First-principles data

Within MACE-MPA-0 (machine-learned potential), BaNi3 [R-3m] is found to have a B0 of 68 GPa.

Measurements on unstrained CaMoO4 (I41/a) find a static permittivity of 10.79. Within PBEsol, powellite (CaMoO₄) (+1% biaxial strain in the (001) plane) is found to have a static k value of 12.

C₁₈H₁₀Cl₂P₂O₄ [P2₁/c] was studied in r2SCAN+D3(BJ), where its volumetric mass density equals 1.772 g/cm³, its mean nearest-neighbour distance equals 1.227 Å, its lattice parameter a equals 14.29 Å, its cell length b equals 3.447 Å, its unit cell dimension c equals 17.78 Å and its β angle of the conventional unit cell equals 115.2 degrees.

Within PET-MAD-S 1.6 (machine-learned potential), NbGaF3 [Pm-3m] is found to have a cell volume per atom of 15 Å3/atom.